Relaxed structures from a DFT study of Ti at the coincidence interface of Rh(111) with two sheets of graphene

They can include metastable forms and reference structures, such as a clean host or a free molecule. Learned potentials proposed many of the starting structures, and made any amorphous part.

A slab (C64Rh91Ti), relaxed in r2SCAN+rVV10 with the first 45 atoms held:
156
Lattice="9.3746 2.3196 0 -6.6962 6.9589 0 0 0 32.23" pbc="T T F"
C -3.356 3.497 9.67
C 5.347 3.485 9.67
C 4 3.873 9.671
C 6.356 4.457 9.671
C 3.663 5.233 9.67
C 4.673 6.205 9.671
C 5.68 2.144 9.925
C 3.005 2.914 9.928
C 7.684 4.075 9.928
C -2.361 4.456 9.925
C 2.336 5.615 9.925
C 4.34 7.546 9.928
C 4.676 1.186 10.109
C 3.344 1.572 10.128
C 7.012 1.767 10.12
C -0.698 2.72 10.128
C 8.012 2.727 10.109
C 1.674 3.304 10.109
C -1.03 4.066 10.109
C 1.343 4.65 10.12
C -2.7 5.798 10.12
C -4.032 6.185 10.109
C 2.008 6.963 10.109
C 3.008 7.923 10.128
C 2.346 0.584 10.385
C 0.992 0.979 10.434
C 0.657 2.349 10.385
C 9.347 2.323 10.385
C -0.012 5.023 10.369
C -0.347 6.391 10.406
C -1.7 6.785 10.369
C 0.67 7.366 10.369
Rh 0.968 2.531 12.643
Rh 9.034 2.502 12.643
Rh -0.329 4.842 12.638
Rh -4.348 7.182 12.643
Rh -1.699 7.15 12.638
Rh 0.985 7.182 12.638
Rh -1.703 2.513 12.715
Rh 3.668 2.546 12.715
Rh 6.334 2.536 12.712
Rh -3.027 4.827 12.712
Rh 5.01 4.845 12.739
Rh 2.348 4.853 12.712
Rh 3.69 7.157 12.715
Ti 2.952 8.026 4.954
C -3.369 3.531 6.524
C 5.331 3.524 6.519
C 4.996 4.878 6.488
C 3.661 5.254 6.538
C -1.697 1.794 6.595
C 4.327 2.559 6.585
C 2.988 2.945 6.611
C -2.031 3.146 6.574
C 6.669 3.14 6.579
C 2.656 4.297 6.602
C -3.694 4.879 6.608
C 3.318 6.613 6.628
C -0.021 0.058 6.734
C 2.325 0.635 6.738
C 4.66 1.209 6.676
C -0.364 1.418 6.679
C 6.993 1.794 6.681
C 1.985 1.984 6.698
C 0.642 2.374 6.7
C 0.31 3.725 6.686
C -1.028 4.11 6.661
C 1.316 4.687 6.684
C -5.036 5.274 6.676
C -1.362 5.462 6.706
C -2.699 5.846 6.695
C 0.975 6.036 6.743
C -3.036 7.201 6.718
C -0.699 7.783 6.721
C -0.362 6.428 6.756
C -5.373 6.623 6.813
C 1.98 7.002 6.803
C 1.639 8.355 6.757
Rh 5.012 1.739 14.85
Rh -1.675 4.08 14.85
Rh 0.987 4.06 14.84
Rh -3.033 6.402 14.84
Rh -0.346 6.392 14.841
Rh 2.319 6.397 14.85
Rh 1.006 8.713 14.84
Rh -0.337 1.749 14.86
Rh 2.325 1.746 14.86
Rh 3.661 4.064 14.859
Rh 6.361 4.068 14.859
Rh -5.705 6.401 14.86
Rh 5.008 6.404 14.859
Rh 0.992 0.98 17.025
Rh 3.677 0.979 17.02
Rh -3.028 3.3 17.02
Rh -0.35 3.305 17.02
Rh 2.332 3.3 17.024
Rh 5.011 3.301 17.021
Rh 7.687 3.3 17.023
Rh -4.365 5.617 17.023
Rh -1.687 5.619 17.014
Rh 0.992 5.618 17.014
Rh 3.671 5.617 17.02
Rh -0.347 7.939 17.014
Rh 2.327 7.934 17.02
Rh -1.684 2.524 19.218
Rh 0.991 2.525 19.221
Rh 3.668 2.526 19.218
Rh 6.352 2.523 19.214
Rh 9.031 2.527 19.221
Rh -0.348 4.845 19.213
Rh 2.328 4.846 19.214
Rh 5.01 4.846 19.211
Rh -3.023 4.85 19.214
Rh -4.365 7.168 19.221
Rh -1.686 7.167 19.213
Rh 0.994 7.165 19.213
Rh 3.673 7.169 19.218
Rh -0.347 1.754 21.417
Rh 2.334 1.755 21.417
Rh 5.012 1.754 21.412
Rh -1.685 4.073 21.412
Rh 0.994 4.075 21.413
Rh 3.673 4.074 21.412
Rh 6.35 4.073 21.412
Rh -5.702 6.392 21.417
Rh -3.022 6.392 21.413
Rh -0.345 6.393 21.411
Rh 2.333 6.393 21.413
Rh 5.012 6.392 21.412
Rh 0.993 8.711 21.413
Rh 0.994 0.981 23.585
Rh 3.673 0.98 23.584
Rh -3.024 3.3 23.583
Rh -0.345 3.301 23.585
Rh 2.333 3.301 23.585
Rh 5.011 3.3 23.583
Rh 7.689 3.3 23.585
Rh -4.362 5.62 23.585
Rh -1.684 5.62 23.585
Rh 0.993 5.621 23.586
Rh 3.672 5.62 23.583
Rh -0.346 7.939 23.585
Rh 2.332 7.939 23.584
Rh -1.686 2.528 25.733
Rh 0.993 2.529 25.733
Rh 3.671 2.529 25.733
Rh 6.349 2.529 25.733
Rh 9.028 2.529 25.733
Rh -3.025 4.847 25.733
Rh -0.347 4.848 25.734
Rh 2.332 4.849 25.733
Rh 5.01 4.848 25.733
Rh -4.365 7.167 25.733
Rh -1.687 7.168 25.734
Rh 0.993 7.168 25.734
Rh 3.672 7.168 25.733

A slab (C64Rh91Ti, net moment 5 μB), relaxed in r2SCAN+rVV10 with the first 45 atoms held:
156
Lattice="9.3746 2.3196 0 -6.6962 6.9589 0 0 0 32.23" pbc="T T F"
C -3.356 3.497 9.67
C 5.347 3.485 9.67
C 4 3.873 9.671
C 6.356 4.457 9.671
C 3.663 5.233 9.67
C 4.673 6.205 9.671
C 5.68 2.144 9.925
C 3.005 2.914 9.928
C 7.684 4.075 9.928
C -2.361 4.456 9.925
C 2.336 5.615 9.925
C 4.34 7.546 9.928
C 4.676 1.186 10.109
C 3.344 1.572 10.128
C 7.012 1.767 10.12
C -0.698 2.72 10.128
C 8.012 2.727 10.109
C 1.674 3.304 10.109
C -1.03 4.066 10.109
C 1.343 4.65 10.12
C -2.7 5.798 10.12
C -4.032 6.185 10.109
C 2.008 6.963 10.109
C 3.008 7.923 10.128
C 2.346 0.584 10.385
C 0.992 0.979 10.434
C 0.657 2.349 10.385
C 9.347 2.323 10.385
C -0.012 5.023 10.369
C -0.347 6.391 10.406
C -1.7 6.785 10.369
C 0.67 7.366 10.369
Rh 0.968 2.531 12.643
Rh 9.034 2.502 12.643
Rh -0.329 4.842 12.638
Rh -4.348 7.182 12.643
Rh -1.699 7.15 12.638
Rh 0.985 7.182 12.638
Rh -1.703 2.513 12.715
Rh 3.668 2.546 12.715
Rh 6.334 2.536 12.712
Rh -3.027 4.827 12.712
Rh 5.01 4.845 12.739
Rh 2.348 4.853 12.712
Rh 3.69 7.157 12.715
Ti 2.963 7.996 4.788
C -3.352 3.489 6.539
C 5.349 3.487 6.537
C 5.015 4.838 6.506
C 3.678 5.217 6.544
C -1.682 1.752 6.62
C 4.345 2.521 6.591
C 3.007 2.908 6.612
C -2.015 3.103 6.591
C 6.686 3.102 6.601
C 2.672 4.259 6.596
C -3.678 4.838 6.598
C -5.021 5.226 6.641
C 3.343 6.572 6.622
C -0.009 0.017 6.732
C 2.345 0.597 6.702
C 4.679 1.171 6.666
C -0.346 1.374 6.696
C 7.012 1.753 6.681
C 2.004 1.944 6.688
C 0.661 2.332 6.699
C 0.327 3.682 6.685
C -1.012 4.068 6.663
C 1.331 4.647 6.669
C -1.346 5.42 6.691
C -2.684 5.806 6.669
C 0.989 5.993 6.701
C -0.344 6.386 6.726
C -5.358 6.585 6.716
C 1.997 6.962 6.7
C -3.019 7.163 6.69
C -0.68 7.742 6.699
C 1.659 8.323 6.726
Rh 5.012 1.739 14.85
Rh -1.675 4.081 14.85
Rh 0.987 4.06 14.841
Rh -3.033 6.402 14.841
Rh -0.346 6.392 14.841
Rh 2.319 6.397 14.85
Rh 1.006 8.713 14.84
Rh -0.337 1.749 14.86
Rh 2.325 1.746 14.86
Rh 3.661 4.064 14.859
Rh 6.361 4.068 14.859
Rh -5.705 6.401 14.86
Rh 5.008 6.404 14.859
Rh 0.992 0.98 17.025
Rh 3.677 0.979 17.021
Rh -3.028 3.3 17.02
Rh -0.35 3.305 17.021
Rh 2.332 3.3 17.024
Rh 5.011 3.301 17.021
Rh 7.687 3.3 17.024
Rh -4.365 5.617 17.023
Rh -1.687 5.619 17.014
Rh 0.992 5.618 17.015
Rh 3.671 5.617 17.02
Rh -0.347 7.939 17.014
Rh 2.327 7.934 17.02
Rh -1.684 2.524 19.218
Rh 0.991 2.525 19.221
Rh 3.668 2.526 19.219
Rh 6.352 2.523 19.214
Rh 9.031 2.527 19.221
Rh -0.348 4.845 19.213
Rh 2.328 4.846 19.214
Rh 5.01 4.846 19.211
Rh -3.023 4.85 19.214
Rh -4.365 7.168 19.221
Rh -1.686 7.167 19.213
Rh 0.994 7.165 19.213
Rh 3.673 7.169 19.218
Rh -0.347 1.754 21.417
Rh 2.334 1.755 21.417
Rh 5.012 1.754 21.412
Rh -1.685 4.073 21.412
Rh 0.994 4.075 21.413
Rh 3.673 4.074 21.412
Rh 6.35 4.073 21.412
Rh -5.702 6.392 21.417
Rh -3.022 6.392 21.413
Rh -0.345 6.393 21.411
Rh 2.333 6.393 21.413
Rh 5.012 6.392 21.412
Rh 0.993 8.712 21.413
Rh 0.994 0.981 23.585
Rh 3.673 0.981 23.585
Rh -3.024 3.3 23.583
Rh -0.346 3.302 23.585
Rh 2.333 3.301 23.585
Rh 5.011 3.3 23.583
Rh 7.689 3.3 23.585
Rh -4.363 5.62 23.585
Rh -1.684 5.62 23.586
Rh 0.993 5.621 23.586
Rh 3.672 5.621 23.583
Rh -0.346 7.939 23.586
Rh 2.332 7.939 23.585
Rh -1.686 2.528 25.734
Rh 0.993 2.529 25.734
Rh 3.671 2.529 25.734
Rh 6.349 2.529 25.734
Rh 9.028 2.529 25.734
Rh -3.025 4.847 25.734
Rh -0.347 4.848 25.735
Rh 2.332 4.849 25.733
Rh 5.01 4.848 25.733
Rh -4.365 7.168 25.734
Rh -1.687 7.168 25.735
Rh 0.993 7.168 25.735
Rh 3.672 7.168 25.734
